Simulation summary

Calculations on EuCoOS in P6₃mc, hexagonal with DFT-r2SCAN yield an rms vibrational amplitude of europium along a single axis at T = 0 K of 0.036 Å, an rms vibrational amplitude of cobalt along a single axis at T = 0 K of 0.045 Å, an rms vibrational amplitude of oxygen along a single axis at T = 0 K of 0.057 Å and an rms vibrational amplitude of sulfur along a single axis at T = 0 K of 0.050 Å.

With DFT-r2SCAN, we obtain for Sr₃Si₂B₆O₁₆ in P1̄, triclinic an rms vibrational amplitude of strontium along a single axis at T = 0 K of 0.041 Å, an rms vibrational amplitude of silicon along a single axis at T = 0 K of 0.040 Å, an rms vibrational amplitude of boron along a single axis at T = 0 K of 0.051 Å and an rms vibrational amplitude of oxygen along a single axis at T = 0 K of 0.054 Å.

With r2SCAN+rVV10, we obtain for Cs₂NaLi₂I₅ in C2/m, monoclinic an rms vibrational amplitude of cesium along a single axis at T = 0 K of 0.053 Å, an rms vibrational amplitude of sodium along a single axis at T = 0 K of 0.081 Å, an rms vibrational amplitude of lithium along a single axis at T = 0 K of 0.100 Å and an rms vibrational amplitude of iodine along a single axis at T = 0 K of 0.052 Å.

With r2SCAN+rVV10, we obtain for Cd4TeSeS2 in I-42m an rms vibrational amplitude of cadmium along a single axis at T = 0 K of 0.048 Å, an rms vibrational amplitude of tellurium along a single axis at T = 0 K of 0.042 Å, an rms vibrational amplitude of selenium along a single axis at T = 0 K of 0.046 Å and an rms vibrational amplitude of sulfur along a single axis at T = 0 K of 0.054 Å.

Calculations on Sr2FeO3Cl in P4/nmm with r2SCAN+U yield an rms vibrational amplitude of strontium along a single axis at T = 0 K of 0.040 Å, an rms vibrational amplitude of iron along a single axis at T = 0 K of 0.038 Å, an rms vibrational amplitude of oxygen along a single axis at T = 0 K of 0.060 Å and an rms vibrational amplitude of chlorine along a single axis at T = 0 K of 0.056 Å.

With DFT-r2SCAN, we obtain for Ca₃Ag₂Al₇ in R3̄m, rhombohedral an rms vibrational amplitude of calcium along a single axis at T = 0 K of 0.052 Å, an rms vibrational amplitude of silver along a single axis at T = 0 K of 0.043 Å and an rms vibrational amplitude of aluminum along a single axis at T = 0 K of 0.056 Å.

Calculations on Hf₅GaSn₃ in P6₃/mcm, hexagonal with DFT-r2SCAN yield an rms vibrational amplitude of hafnium along a single axis at T = 0 K of 0.031 Å, an rms vibrational amplitude of gallium along a single axis at T = 0 K of 0.039 Å and an rms vibrational amplitude of tin along a single axis at T = 0 K of 0.034 Å.

With r2SCAN+rVV10, we obtain for Sr₆SeS₅ in C2/m, monoclinic an rms vibrational amplitude of strontium along a single axis at T = 0 K of 0.042 Å, an rms vibrational amplitude of selenium along a single axis at T = 0 K of 0.043 Å and an rms vibrational amplitude of sulfur along a single axis at T = 0 K of 0.054 Å.

With r2SCAN+rVV10, we obtain for CsHgAsS₃ in P2₁/c, monoclinic an rms vibrational amplitude of cesium along a single axis at T = 0 K of 0.053 Å, an rms vibrational amplitude of mercury along a single axis at T = 0 K of 0.045 Å, an rms vibrational amplitude of arsenic along a single axis at T = 0 K of 0.047 Å and an rms vibrational amplitude of sulfur along a single axis at T = 0 K of 0.060 Å.

With DFT-r2SCAN, we obtain for ScCoGe in Pnma an rms vibrational amplitude of scandium along a single axis at T = 0 K of 0.044 Å, an rms vibrational amplitude of cobalt along a single axis at T = 0 K of 0.041 Å and an rms vibrational amplitude of germanium along a single axis at T = 0 K of 0.038 Å.

With DFT-r2SCAN, we obtain for Ba6PtRu2O12Cl2 in P-3m1 an rms vibrational amplitude of barium along a single axis at T = 0 K of 0.039 Å, an rms vibrational amplitude of platinum along a single axis at T = 0 K of 0.028 Å, an rms vibrational amplitude of ruthenium along a single axis at T = 0 K of 0.033 Å, an rms vibrational amplitude of oxygen along a single axis at T = 0 K of 0.062 Å and an rms vibrational amplitude of chlorine along a single axis at T = 0 K of 0.072 Å.

Calculations on Ba₄NiSbO₈ in Cmmm, orthorhombic with r2SCAN+U yield an rms vibrational amplitude of barium along a single axis at T = 0 K of 0.035 Å, an rms vibrational amplitude of nickel along a single axis at T = 0 K of 0.038 Å, an rms vibrational amplitude of antimony along a single axis at T = 0 K of 0.029 Å and an rms vibrational amplitude of oxygen along a single axis at T = 0 K of 0.060 Å.

Calculations on K₂PdF₄ in C2/m, monoclinic with DFT-r2SCAN yield an rms vibrational amplitude of potassium along a single axis at T = 0 K of 0.061 Å, an rms vibrational amplitude of palladium along a single axis at T = 0 K of 0.042 Å and an rms vibrational amplitude of fluorine along a single axis at T = 0 K of 0.070 Å.

With DFT-r2SCAN, we obtain for Ag2CdSiS4 in I-42m an rms vibrational amplitude of silver along a single axis at T = 0 K of 0.057 Å, an rms vibrational amplitude of cadmium along a single axis at T = 0 K of 0.048 Å, an rms vibrational amplitude of silicon along a single axis at T = 0 K of 0.049 Å and an rms vibrational amplitude of sulfur along a single axis at T = 0 K of 0.054 Å.

Calculations on WTeSe in P6̄m2, hexagonal with r2SCAN+rVV10 yield an rms vibrational amplitude of tungsten along a single axis at T = 0 K of 0.029 Å, an rms vibrational amplitude of tellurium along a single axis at T = 0 K of 0.033 Å and an rms vibrational amplitude of selenium along a single axis at T = 0 K of 0.037 Å.

With DFT-r2SCAN, we obtain for KLaP₂S₆ in P2₁/c, monoclinic an rms vibrational amplitude of potassium along a single axis at T = 0 K of 0.069 Å, an rms vibrational amplitude of lanthanum along a single axis at T = 0 K of 0.039 Å, an rms vibrational amplitude of phosphorus along a single axis at T = 0 K of 0.048 Å and an rms vibrational amplitude of sulfur along a single axis at T = 0 K of 0.058 Å.

With r2SCAN+rVV10, we obtain for Ba2GeSe4 in P21/m an rms vibrational amplitude of barium along a single axis at T = 0 K of 0.044 Å, an rms vibrational amplitude of germanium along a single axis at T = 0 K of 0.042 Å and an rms vibrational amplitude of selenium along a single axis at T = 0 K of 0.049 Å.

Calculations on PdF₅ in C2/c, monoclinic with r2SCAN+rVV10 yield an rms vibrational amplitude of palladium along a single axis at T = 0 K of 0.037 Å and an rms vibrational amplitude of fluorine along a single axis at T = 0 K of 0.067 Å.

With DFT-r2SCAN, we obtain for SnSi₂O₆ in C2/c, monoclinic an rms vibrational amplitude of tin along a single axis at T = 0 K of 0.031 Å, an rms vibrational amplitude of silicon along a single axis at T = 0 K of 0.040 Å and an rms vibrational amplitude of oxygen along a single axis at T = 0 K of 0.056 Å.

Calculations on CaB₂C₂ in I4/mcm, tetragonal with DFT-r2SCAN yield an rms vibrational amplitude of calcium along a single axis at T = 0 K of 0.046 Å, an rms vibrational amplitude of boron along a single axis at T = 0 K of 0.052 Å and an rms vibrational amplitude of carbon along a single axis at T = 0 K of 0.054 Å.

Calculations on In₂Se₂S in C2/m, monoclinic with r2SCAN+rVV10 yield an rms vibrational amplitude of indium along a single axis at T = 0 K of 0.043 Å, an rms vibrational amplitude of selenium along a single axis at T = 0 K of 0.045 Å and an rms vibrational amplitude of sulfur along a single axis at T = 0 K of 0.057 Å.

With DFT-r2SCAN, we obtain for BaSrMgTeO6 in F-43m an rms vibrational amplitude of barium along a single axis at T = 0 K of 0.033 Å, an rms vibrational amplitude of strontium along a single axis at T = 0 K of 0.044 Å, an rms vibrational amplitude of magnesium along a single axis at T = 0 K of 0.050 Å, an rms vibrational amplitude of tellurium along a single axis at T = 0 K of 0.027 Å and an rms vibrational amplitude of oxygen along a single axis at T = 0 K of 0.060 Å.

Calculations on Bi4O3(BO3)2 in P21/c with DFT-r2SCAN yield an rms vibrational amplitude of bismuth along a single axis at T = 0 K of 0.032 Å, an rms vibrational amplitude of boron along a single axis at T = 0 K of 0.056 Å and an rms vibrational amplitude of oxygen along a single axis at T = 0 K of 0.063 Å.

With r2SCAN+rVV10, we obtain for Ba(OH)Br·2H₂O in P4/nmm, tetragonal an rms vibrational amplitude of barium along a single axis at T = 0 K of 0.041 Å, an rms vibrational amplitude of oxygen along a single axis at T = 0 K of 0.072 Å, an rms vibrational amplitude of hydrogen along a single axis at T = 0 K of 0.139 Å and an rms vibrational amplitude of bromine along a single axis at T = 0 K of 0.050 Å.

Calculations on CsAuCl₄ in C2/c, monoclinic with r2SCAN+rVV10 yield an rms vibrational amplitude of cesium along a single axis at T = 0 K of 0.055 Å, an rms vibrational amplitude of gold along a single axis at T = 0 K of 0.042 Å and an rms vibrational amplitude of chlorine along a single axis at T = 0 K of 0.069 Å.

Calculations on MnIn2Cr2S6 in C2/m with DFT-r2SCAN yield an rms vibrational amplitude of manganese along a single axis at T = 0 K of 0.050 Å, an rms vibrational amplitude of indium along a single axis at T = 0 K of 0.041 Å, an rms vibrational amplitude of chromium along a single axis at T = 0 K of 0.044 Å and an rms vibrational amplitude of sulfur along a single axis at T = 0 K of 0.052 Å.

Calculations on 2H β-CuSCN with DFT-r2SCAN yield an rms vibrational amplitude of copper along a single axis at T = 0 K of 0.055 Å, an rms vibrational amplitude of carbon along a single axis at T = 0 K of 0.069 Å, an rms vibrational amplitude of nitrogen along a single axis at T = 0 K of 0.078 Å and an rms vibrational amplitude of sulfur along a single axis at T = 0 K of 0.054 Å.

With DFT-r2SCAN, we obtain for orthorhombic SrZrO₃ in Pnma, orthorhombic an rms vibrational amplitude of strontium along a single axis at T = 0 K of 0.042 Å, an rms vibrational amplitude of zirconium along a single axis at T = 0 K of 0.032 Å and an rms vibrational amplitude of oxygen along a single axis at T = 0 K of 0.060 Å.

With r2SCAN+U, we obtain for ScZrMoO₆ in P4₂nm, tetragonal an rms vibrational amplitude of scandium along a single axis at T = 0 K of 0.042 Å, an rms vibrational amplitude of zirconium along a single axis at T = 0 K of 0.036 Å, an rms vibrational amplitude of molybdenum along a single axis at T = 0 K of 0.032 Å and an rms vibrational amplitude of oxygen along a single axis at T = 0 K of 0.056 Å.

With DFT-r2SCAN, we obtain for EuHgSn in P6₃mc, hexagonal an rms vibrational amplitude of europium along a single axis at T = 0 K of 0.040 Å, an rms vibrational amplitude of mercury along a single axis at T = 0 K of 0.040 Å and an rms vibrational amplitude of tin along a single axis at T = 0 K of 0.040 Å.

With DFT-r2SCAN, we obtain for BaCa₂In₆O₁₂ in P6̄, hexagonal an rms vibrational amplitude of barium along a single axis at T = 0 K of 0.038 Å, an rms vibrational amplitude of calcium along a single axis at T = 0 K of 0.046 Å, an rms vibrational amplitude of indium along a single axis at T = 0 K of 0.032 Å and an rms vibrational amplitude of oxygen along a single axis at T = 0 K of 0.056 Å.

With DFT-r2SCAN, we obtain for TiNiGe in Pnma, orthorhombic an rms vibrational amplitude of titanium along a single axis at T = 0 K of 0.042 Å, an rms vibrational amplitude of nickel along a single axis at T = 0 K of 0.040 Å and an rms vibrational amplitude of germanium along a single axis at T = 0 K of 0.036 Å.